We ran r2SCAN meta-GGA on the hafnium tantalum nitride HfTaN2 (Pbcm) and found that its imaginary part of the dielectric constant due to interband transitions at 0.5 eV is 30, its imaginary part of the dielectric constant due to interband transitions at 0.75 eV is 24, its imaginary part of the dielectric constant due to interband transitions at 1 eV is 13, its imaginary part of the dielectric constant due to interband transitions at 1.25 eV is 8.7, its imaginary part of the dielectric constant due to interband transitions at 1.5 eV is 7.1 and its imaginary part of the dielectric constant due to interband transitions at 2 eV is 7.5.
When intermetallic In2Ga5 (C2/m) is calculated with r2SCAN meta-GGA, the imaginary part of the dielectric constant due to interband transitions at 3 eV is 9.4 and the imaginary part of the dielectric constant due to interband transitions at 5 eV is 2.4.
When intermetallic Sc6Ga2Al (Immm) is calculated with r2SCAN meta-GGA, the imaginary part of the dielectric constant due to interband transitions at 3 eV is 8.6 and the imaginary part of the dielectric constant due to interband transitions at 5 eV is 6.9.
We ran r2SCAN meta-GGA on intermetallic ScMnPt2 (I4/mmm) and found that its imaginary part of the dielectric constant due to interband transitions at 0.5 eV is 17, its imaginary part of the dielectric constant due to interband transitions at 0.75 eV is 35, its imaginary part of the dielectric constant due to interband transitions at 1 eV is 42, its imaginary part of the dielectric constant due to interband transitions at 1.25 eV is 32, its imaginary part of the dielectric constant due to interband transitions at 1.5 eV is 25 and its imaginary part of the dielectric constant due to interband transitions at 2 eV is 17.
We ran r2SCAN meta-GGA on intermetallic La2Pd3AgGa4 (P-4m2) and found that its imaginary part of the dielectric constant due to interband transitions at 0.5 eV is 98, its imaginary part of the dielectric constant due to interband transitions at 0.75 eV is 54, its imaginary part of the dielectric constant due to interband transitions at 1 eV is 36, its imaginary part of the dielectric constant due to interband transitions at 1.25 eV is 24, its imaginary part of the dielectric constant due to interband transitions at 1.5 eV is 18 and its imaginary part of the dielectric constant due to interband transitions at 2 eV is 13.
When BaMgAl (Pnma) is calculated with r2SCAN meta-GGA, the imaginary part of the dielectric constant due to interband transitions at 0.5 eV is 36, the imaginary part of the dielectric constant due to interband transitions at 0.75 eV is 26, the imaginary part of the dielectric constant due to interband transitions at 1 eV is 18, the imaginary part of the dielectric constant due to interband transitions at 1.25 eV is 22, the imaginary part of the dielectric constant due to interband transitions at 1.5 eV is 22 and the imaginary part of the dielectric constant due to interband transitions at 2 eV is 16.
We ran r2SCAN meta-GGA on intermetallic NiRh2Zn3 (P-3m1) and found that its imaginary part of the dielectric constant due to interband transitions at 0.5 eV is 29, its imaginary part of the dielectric constant due to interband transitions at 0.75 eV is 21, its imaginary part of the dielectric constant due to interband transitions at 1 eV is 19, its imaginary part of the dielectric constant due to interband transitions at 1.25 eV is 19, its imaginary part of the dielectric constant due to interband transitions at 1.5 eV is 20 and its imaginary part of the dielectric constant due to interband transitions at 2 eV is 20.
When intermetallic TiVFe2 (Fm-3m) is calculated with r2SCAN meta-GGA, the imaginary part of the dielectric constant due to interband transitions at 3 eV is 17 and the imaginary part of the dielectric constant due to interband transitions at 5 eV is 9.3.